DFT results

a-InZnO (In:Zn = 1:1), O atom (bonded to 3 In and 1 Zn at 2.06 to 2.22 Å), pristine, quenched model 6; r2SCAN (remark: such values missed their lab check; a learned potential made the glass); ¹⁷O quadrupolar coupling constant C_Q -1.56 MHz; EFG asymmetry parameter η 0.54
p(2×2)-reconstructed Si(100) slab (initially adsorbate-free, tilted dimers) with HCl added at an areal density of 6.8 nm⁻², recoil ejection of Si2HCl3 from the surface, whole Si2HCl3 group kicked along the outward surface normal, 2 Si–Si bonds to the surface, group's Si atom 3.16 Å below the topmost atom, 1.18 nm² cell, 0 K; HSE06 on r2SCAN geometries (remark: the same calculation in r2SCAN missed its lab check on differences between elements' cohesive energies); ΔE for removal of neutral Si2HCl3 to infinity (all atoms frozen) 4.82 eV
diamond-cubic Ge (space group Fd-3m), point defect Au_Ge, ground-state configuration in each charge state; HSE06 (remark: the spin is unsure); relaxation volume in charge state 0 4.8 Å3; slope of the defect formation energy versus biaxial strain in the (001) plane (tensile positive) for charge state 0 -28 meV/%; formation energy change per unit tensile strain under [110] uniaxial stress, defect charge 0 -14 meV/%
short-circuited metal-insulator-metal stack (metal: Pd(001), insulator: wurtzite Al0.67Sc0.33N(0001)), 8-cation-layer monodomain film, minority cations ordered in zigzag chains, sharp interfaces, fcc Pd electrodes strained to the film lattice, layer index increasing in the direction of the polarization; r2SCAN+rVV10 (remark: not checked against measurements; the electrode is strained by up to 6.7%; an electrode reconstructed); mean cation Bader charge q_Bader in cation plane 1 2.21 e; mean cation Bader charge q_Bader in cation plane 2 2.23 e; mean cation Bader charge q_Bader in cation plane 3 2.23 e; mean cation Bader charge q_Bader in cation plane 4 2.23 e; mean cation Bader charge q_Bader in cation plane 5 2.23 e; mean cation Bader charge q_Bader in cation plane 6 2.22 e
Ni2Si (space group Pnma), Co2Si-type, b < a < c, (010)[100] shear, all other stress components relaxed; r2SCAN (remark: not checked against measurements); engineering shear strain γ_m corresponding to the stress maximum 13.1 %
cassiterite (SnO2), point defect P_O, 1E20 defects/cm3 of charge +3, P shifted off its lattice site (interstitial-like, adjacent vacancy), phonon scattering by carriers not included; r2SCAN + T-matrix and Boltzmann transport (remark: this method missed its lab check on dopants that give free carriers; the defect's scattering is probably a little low); lattice thermal conductivity perpendicular to the c axis at room temperature 18.0 W/m-K; κ_ph(300 K) along c 25.5 W/m-K
Pt (space group Fm-3m), V_Pt-mediated Ni_Pt diffusion, path: the lowest for long-range travel; PBEsol (remark: a rival form or path lies close; this method missed its lab check); activation volume for migration (positive when the barrier increases with pressure) 1.9 Å3; rate of change of the diffusion barrier with equibiaxial tensile strain in the (111) plane, lowest value over orientations -54 meV/%; rate of change of the diffusion barrier with equibiaxial tensile strain in the (111) plane, highest value over orientations -9 meV/%; min. dE_m/dε over orientations (uniaxial stress ∥ [100], tensile ε > 0) -80 meV/%; highest change in migration barrier per unit tensile strain over all orientations, uniaxial stress along [100] 31 meV/%
fluorinated (-111)-oriented slab of monoclinic ZrO2 with 18.0 × 10¹⁴ fluorine atoms per cm², reaction Zr(HCOO)3* + F* → Zr vacancy + ZrF(HCOO)3(g) at a top Zr atom (originally bonded to 6 F; already out on the surface, 6.4 Å from its lattice site), rebuilt surface, 1.33 nm² simulation cell; HSE06-D3(BJ)//r2SCAN+rVV10 (remark: not checked against measurements; includes a rearrangement of the surface; the surface has many rebuilt forms, and lower ones may exist; the surface is metastable, as it has a lower form); desorption energy of the etching product 3.71 eV
a-InGaZnO (In:Ga:Zn = 2:1:1), O atom (bonded to 3 In and 1 Zn; 3.19 Å from the defect) at an O vacancy with one H 3.1 Å away (charge -1; as H on metal; the missing O was bonded to 1 Ga and 2 Zn; the metals nearest to the vacant site are Zn at 1.6 Å, Ga at 1.6 Å, Zn at 2.2 Å, Zn at 2.6 Å and In at 3.3 Å); LAK on r2SCAN geometries (remark: such values missed their lab check; a learned potential made the glass; the structure isn't a minimum in HSE06; it may ionize in a larger cell; metals trap two of the electrons, and in HSE06 such forms are almost never as stable as charge +1); ¹⁷O quadrupolar coupling constant C_Q 4.43 MHz
gaseous MgCp(iPr), name: (cyclopentadienyl)(isopropyl)magnesium; ωB97X-D3(BJ); zero-point energy E_ZP 4.817 eV
rhombohedral perovskite LaAlO3, (N_O + N_O) complex, C1-symmetric defect with net charge +2; RPBE at r2SCAN's lattice; length of the defect's N-N bond 1.296 Å
substitutional C at a Si site of the coincidence interface joining Si-terminated CoSi2(111) to N-terminated wurtzite AlN(000-1), substitutional solute on the Si sublattice at 0.5 Å from the interfacial plane, 1.10 nm² per solute, 9:13 supercell matching, rotation 13.9°, in-plane strain in AlN of 0.7% and 0.7%; r2SCAN (remark: not checked against measurements; an idealized interface, with no sites tried inside the AlN; may depend strongly on the coverage); impurity segregation energy with respect to a substitutional lattice site in bulk CoSi2 (negative if bound) -0.96 eV
a-InZnO (In:Zn = 1:3), O atom (bonded to 1 In and 3 Zn; 3.05 Å from the defect) at an O vacancy (charge +2; the missing O was bonded to 1 In and 3 Zn; nearest metals Zn at 2.3 Å, Zn at 2.3 Å, Zn at 2.5 Å, In at 2.5 Å and Zn at 3.1 Å); r2SCAN (remark: not checked against measurements; a learned potential made the glass; includes a lasting rearrangement of the glass; without the cell's charged background, about 0.2 eV higher per unit of positive charge; with the core hole its sign may differ); O 1s binding energy shift in the initial-state approximation, relative to the O mean in the pristine film 0.14 eV; O 1s binding energy shift in the initial-state approximation, relative to the same atom without the defect 0.10 eV
β-Si3N4(0001) with 6.0 NH2 and 6.0 NH per nm², reaction N-SiH2Me* + NH3 → N-SiHMe(NH2)* + H2 (co-reactant's ligand exchange; following N-H* + SiH3Me → N-SiH2Me* + H2; the grafted Si is bonded to one NH of the surface), 1.50 nm² cell; RPBE//r2SCAN+rVV10 (remark: r2SCAN+rVV10 missed its lab check on barriers); E(TS) − E(adsorbed reactants) 1.65 eV; transition state energy E_TS referenced to the non-interacting reactants 1.75 eV; reverse activation energy relative to the adsorbed products 1.91 eV; overall E_a (max. rise from any state to a later state, incl. desorption) 1.75 eV
a-InGaZnO (In:Ga:Zn = 2:1:2), Zn atom (bonded to 4 O; 2.40 Å from the defect) at interstitial H (charge +1; as a hydroxyl; nearest metals Zn at 2.4 Å, Zn at 2.5 Å, Zn at 2.5 Å, In at 2.6 Å and In at 3.0 Å); LAK on r2SCAN geometries (remark: such values missed their lab check; a learned potential made the glass; includes a lasting rearrangement of the glass); ⁶⁷Zn quadrupole coupling constant (C_Q) 20.9 MHz
fluorite CaF2, vanadium in an interstitial position, lowest-energy structure on the migration pathway; HSE06 (remark: depends on the cell's size; the supercell may bias an open shell's anisotropy; not checked against measurements); lowest eigenvalue of the elastic dipole tensor in charge state +2, with the Fermi level at the VBM (positive for lattice expansion) 8.9 eV; intermediate principal double-force moment of the defect (elastic dipole, positive = expansive), charge +2, Fermi level at the top of the valence band 8.9 eV; largest eigenvalue of the defect force-dipole tensor at charge +2, with the Fermi level at the valence band edge (positive when the defect expands the lattice) 16.7 eV